First-principles data

We ran PBEsol on WSi2 in I4/mmm (C11b structure, in tension along [001], other stresses relaxed) (remark: not checked against measurements; in r2SCAN an instability sets in before the peak) and found that its nominal tensile strain at the stress maximum is 17.5 %.
We ran transition-state theory on optB88-vdW//r2SCAN+rVV10 (no better than guessing on published processes) on the initial uptake of HfCl4 with no inhibitor on bare Cu(111) versus bare amorphous Al2O3 (precursor at 10 Pa) (remark: r2SCAN+rVV10 missed its lab check on sticking probabilities; first steps on ideal surfaces, not a film's selectivity; one patch of a glass that a learned potential made; the limits are for a further step that takes 1 s or no time; this approach missed its lab check on selectivity; uptake on bare Al2O3 may be too high) and found that its lower limit of log10 of the uptake rate on Cu(111) over that on bare Al2O3 (150 °C) is -8.1, its lower limit of log10 of the uptake rate on Cu(111) over that on bare Al2O3 (250 °C) is -9.6, its lower limit of log10 of the uptake rate on Cu(111) over that on bare Al2O3 (350 °C) is -10.6, its upper limit of log10 of the uptake rate on Cu(111) over that on bare Al2O3 (150 °C) is 0.0, its upper limit of log10 of the uptake rate on Cu(111) over that on bare Al2O3 (250 °C) is 0.0 and its upper limit of log10 of the uptake rate on Cu(111) over that on bare Al2O3 (350 °C) is 0.0.
When an O atom (bonded to 2 In and 1 Ga; 3.77 Å from the defect) at an O vacancy (charge 0; the missing O was bonded to 3 In; nearest metals In at 1.9 Å, In at 1.9 Å, In at 2.0 Å, Ga at 3.5 Å and In at 3.8 Å) in amorphous indium gallium zinc oxide with an atomic ratio of In:Ga:Zn = 3:1:1 is calculated with LAK on r2SCAN geometries (remark: such values missed their lab check; a learned potential made the glass), the ¹⁷O C_Q is 5.03 MHz.
We ran HSE06 on Ga on In's site next to a vacancy of In in bixbyite In2O3 in Ia-3 (charge 0, spin 1/2, on the In site with 6 O at a mean 2.19 Å and the In site with 6 O at a mean 2.19 Å, about C1 symmetry, nucleus: In with 6 O at 2.13 to 2.44 Å, 3.28 Å from the atom with the most spin) (remark: the isotropic part lacks core polarization) and found that its ¹¹⁵In isotropic hyperfine constant is -32.4 MHz and its axial hyperfine parameter b for indium-115 (with A∥ = a + 2b) is 0.74 MHz.
When an O atom (neighbours Ga at 1.82 Å (which has 3 O), In at 2.08 Å (5 O), In at 2.14 Å (6 O); 3.2 Å from the defect) at an O vacancy holding one H (charge 0; as H on metal; the missing O was bonded to 1 In, 1 Ga and 1 Zn; nearest metals Zn at 1.8 Å, Ga at 1.8 Å, In at 2.5 Å, Ga at 3.1 Å and Zn at 3.2 Å) in amorphous In-Ga-Zn oxide (In:Ga:Zn = 1:3:2) is calculated with HSE06 on r2SCAN geometries (remark: not checked against measurements; a learned potential made the glass; this form is never the stable one in HSE06), the ¹⁷O a_iso is -47.1 MHz, the smallest-magnitude ¹⁷O A-tensor principal component is -37.8 MHz, the oxygen-17 principal hyperfine parameter A of intermediate magnitude is -38.2 MHz and the principal ¹⁷O hyperfine coupling constant of largest magnitude is -65.3 MHz.
We ran r2SCAN on As on Zn's site in ZnInGaO4 in R3m (ordered model, charge +3) and found that its distance between As and its 3 nearest O neighbours is 1.72 Å, its As–O bond-stretching force constant (3 nearest O neighbours) is 23.9 eV/Å², its 4th shortest As–O interatomic distance is 1.73 Å, its As–O stretching force constant for the 4th nearest O atom is 21.0 eV/Å², its 5th shortest As–O interatomic distance is 2.60 Å and its As–O stretching force constant for the 5th nearest O atom is -2.5 eV/Å².
We ran PBEsol on H_i at the pure edge dislocation, b = (1/2)⟨110⟩, in iridium in Fm3̄m, No. 225 (b = 1/2⟨110⟩, line direction ⟨112⟩, slip plane (111), defect spacing of 9.4 Å along the line) and found that its distance between H and its closest neighboring atom at the core is 1.78 Å, its Löwdin charge on H at the dislocation core is -0.12 e, its separation between the most favourable binding site and the centre of the dislocation core is 3.4 Å and its ΔV/V (Voronoi) of its most favorable site in the clean core is 5.3 %.
We ran ωB97M(2)//PBE0-D3(BJ) on the gas-phase reaction HfCl4 → HfCl3 + Cl (remark: not checked against measurements) and found that its bond dissociation enthalpy at 298 K is 502.4 kJ/mol.
We ran r2SCAN on H interstitial in amorphous In-Ga-O (In:Ga = 1:2) (H attached to both In (1.87 Å) and Ga (1.90 Å), 2.58 Å from the closest O, charge state q = -1) (remark: a learned potential made the glass; this method's wavenumbers just missed their lab check) and found that its top harmonic frequency among the H vibrations is 1397 cm-1 and its Bader charge of H is -0.45 e.
When the reaction [C5H7O2]* + HfCl4 → Cl* + [C5H7O2]HfCl3* at a full inhibitor layer of acetylacetone (enol) (bound by Hacac + OH* → C5H7O2* + H2O; 3.3 per nm²) on amorphous HfO2 with 6.7 OH per nm² (1.19 nm² cell, gas at 10 Pa) is calculated with transition-state theory on HSE06-D3(BJ)//r2SCAN+rVV10 (remark: not checked against measurements; from a constrained structure, not a true saddle; in the adsorbed product the ligand only bridges to the surface; one patch of a glass that a learned potential made; the product can fall back, so it assumes a further step that takes 1 s; the top may be a constrained point on the way into the layer; with estimated vibrations), the base-10 logarithm of the per-site net rate in s⁻¹ at 150 °C, assuming no competing reactions is 4.1, the base-10 logarithm of the per-site net rate in s⁻¹ at 250 °C, assuming no competing reactions is 3.5 and the base-10 logarithm of the per-site net rate in s⁻¹ at 350 °C, assuming no competing reactions is 1.0.
We ran r2SCAN+rVV10 on tetrakis(dimethylamido)zirconium adsorbed on a full inhibitor layer of bis(dimethylamino)dimethylsilane (bound by SiMe2(NMe2)2 → SiC4H12N* + C2H6N*; 1.1 per nm²) on bare TiN(100) surface (lateral cell area: 1.78 nm²) and found that its minimum interatomic distance between Zr of the adsorbed molecule and H of the inhibitor layer is 2.95 Å, its h(Zr) of the precursor above the uppermost heavy atom of the unperturbed layer is 3.0 Å and its total Bader charge of the adsorbed molecule is 0.00 e.
When Hf-site co-substituted SrHfO₃ perovskite (1 Ga + 1 Ta, 8-f.u. cell) (lowest arrangement found, stress-free, space group P-1, pseudocubic axes a ≤ b ≤ c, single domain at 0 K and fixed strain) is calculated with PBEsol (remark: not checked against measurements), the large-signal ε_r (E ∥ c, ±1 MV/cm) is 35.5, the electric-field-induced polarisation in the c direction at 1 MV/cm is 3.05 μC/cm2 and the stored energy density ∫E dP from 0 to 1 MV/cm along c is 1.53 J/cm³.
When the aqueous equilibrium [Zn(C4H5O6)(H2O)4]⁺ + H2O ⇌ [Zn(C4H4O6)(H2O)5] + H⁺ (ligand, in any protonation state: L-tartrate) is calculated with r2SCAN-D4/SMD//B3LYP-D4 with 12 explicit outer waters (remark: the same calculation in ωB97M-V/SMD missed its lab check; the method's mean absolute error on like measurements is 2.6 log units), the ionisation constant pKa at 25 °C is 1.1.
We ran DD-PBE0 on one F atom replacing one O atom in amorphous In-Ga-Zn oxide (In:Ga:Zn atomic ratio 1:2:1) (at an O site with original Ga–O bond lengths of 1.82, 1.85 and 2.09 Å, E_F at the CBM, referenced to ½F₂ and ½O₂) (remark: a learned potential made the glass; not checked against measurements; one site in one model) and found that its formation energy of the defect in the +1 charge state is -0.14 eV.
We ran HISS + one-dimensional multiphonon theory with HSE06 coupling on Pd substituting for Zn in zinc monoxide (total magnetization (μB): 2 for q = +2, 3 for q = +1) (remark: a lower electronic state was found; one vibration describes it poorly; other routes probably dominate; such values missed their lab check badly, and real capture can be far faster) and found that its electron-capture cross section of the +2 charge state at 300 K, direct multiphonon process is 1.5e-20 cm².
We ran ωB97M-V without VV10//ωB97X-D3(BJ) on gaseous BMe2(OiPr) (name: isopropoxydimethylborane) and found that its permanent dipole moment is 1.42 D.
When Sn substituting for As in monoclinic diarsenic tritelluride (4i lattice site, nearest-neighbour shell of 6 Te atoms, mean separation 2.87 Å) is calculated with r2SCAN+rVV10 with HSE06 band edges (remark: this method missed its lab check), the most positive stable charge state is 1 e and the minimum stable charge state is -1 e.
We ran LDA on a superlattice built from repeated rutile TiO₂/ZrO₂ (110) bilayers (1 and 1 cation planes in turn, stress-free, space group Pc, the ideal rutile cell's axes a ≤ b) (remark: not checked against measurements; the cell is polar, so this may be a frozen ferroelectric's response; undoped rutile TiO2 comes out much too soft) and found that its polarization P from ionic displacements and formal charges is 19.6 μC/cm2.
We ran PBEsol + non-self-consistent spin-orbit coupling on rescaled r2SCAN geometries on a freestanding [0001]-oriented nanowire, 0.59 nm in diameter, of molybdenum monophosphide in P6̄m2, No. 187 (6 atoms per unit cell, composition Mo₃P₃, T = 300 K, transport along the wire axis) (remark: not checked against measurements; very sensitive to the Fermi level) and found that its ballistic conductance at E − E_F = -0.2 eV is 1.00 G₀, its ballistic conductance at E − E_F = -0.1 eV is 1.00 G₀, its ballistic conductance at E − E_F = +0.1 eV is 1.96 G₀ and its ballistic conductance at E − E_F = +0.2 eV is 2.22 G₀.
When a short-circuited metal-ferroelectric-metal capacitor with (001)-oriented Pca21 ZrO₂ and RhAl(110) electrodes (ferroelectric thickness 8 cation layers, mismatch strain applied to CsCl-type RhAl, abrupt junctions, one domain, P referred to centrosymmetric cubic fluorite, layer 1 next to the electrode that P points away from) is calculated with r2SCAN+rVV10 (remark: not checked against measurements), the out-of-plane polar cation–anion displacement in cation layer 2 is 0.31 Å, the out-of-plane polar cation–anion displacement in cation layer 3 is 0.32 Å, the out-of-plane polar cation–anion displacement in cation layer 4 is 0.32 Å, the out-of-plane polar cation–anion displacement in cation layer 5 is 0.32 Å, the out-of-plane polar cation–anion displacement in cation layer 6 is 0.33 Å and the out-of-plane polar cation–anion displacement in cation layer 7 is 0.34 Å.
We ran transition-state theory on rev-vdW-DF2//r2SCAN+rVV10 on (1-ethyl-1,4-cyclohexadiene)(ethylbenzene)ruthenium adsorbed on a full inhibitor layer of butylphosphonic acid (bound by BuPO3H2 + OH* → PC4H10O3* + H2O; 0.7 per nm²) on methylated amorphous SiO2 (a model of SiOCH), with 2.8 Si-CH3 and 1.4 OH per nm² (1.45 nm² cell, gas at 10 Pa) (remark: not checked against measurements; one patch of a glass that a learned potential made; the slab may have a lower form; with estimated vibrations) and found that its log₁₀ of the equilibrium fractional surface coverage of the undissociated molecule at 250 °C, reactions excluded is -7.9.
We ran scalar-relativistic LDA on a free pair of neutral silicon and strontium atoms (lowest-energy electronic solution found, vs. two non-interacting atoms) (remark: not checked against measurements) and found that its V(r = 1.8 Å) is 3.877 eV, its V(r = 2 Å) is 1.336 eV, its V(r = 2.2 Å) is -0.085 eV, its V(r = 2.4 Å) is -1.101 eV and its V(r = 2.6 Å) is -1.738 eV.
When Mo(110) with a 1 ML pseudomorphic Cu cap is calculated with r2SCAN+rVV10 (remark: the added element's arrangement is assumed), the Cu d-band center relative to E_F, topmost layer is -2.47 eV.
We ran r2SCAN with half a core hole on an O atom (neighbours In at 2.08 Å (which has 6 O), In at 2.15 Å (4 O), In at 2.15 Å (5 O), In at 2.57 Å (5 O); 3.49 Å from the defect) at an O vacancy (charge 0; the missing O was bonded to 4 In; nearest metals In at 1.9 Å, In at 2.2 Å, In at 2.6 Å, In at 2.7 Å and Zn at 3.2 Å) in amorphous indium gallium zinc oxide with an atomic ratio of In:Ga:Zn = 2:1:1 (broadened by 1 eV, energy scale aligned to the experimental peak of ZnO) (remark: such values missed their lab check; a learned potential made the glass) and found that its O K-edge XANES onset energy at σ = 0.25 Mb is 531.14 eV, its O K-edge XAS centroid (528–548 eV) is 538.43 eV, its O K-edge XANES peak energy (peak 1 of 2) is 533.5 eV and its energy of the 2nd of 2 maxima in the oxygen K-edge X-ray absorption spectrum is 539.3 eV.